{"compound": "(001)-oriented O6Rh3Tl surface", "space_group": "Cmcm", "method": "RPBE", "remark": "relaxed again to a volume 10% larger than its try's", "adsorption energy of NH3 by RPBE [eV]": -0.32}